1. hafnium silicate (HfSiO4) (space group I41/amd), Ta_i: HSE06 hybrid DFT (remark: this charge state isn't settled) shortest Ta–O separation, defect charge +5 1.79 Å, shortest Ta–O separation, defect charge +4 1.95 Å, shortest Ta–O separation, defect charge +3 2.01 Å, shortest Ta–O separation, defect charge +2 2.08 Å, shortest Ta–O separation, defect charge +1 2.13 Å, shortest Ta–O separation, defect charge -1 2.09 Å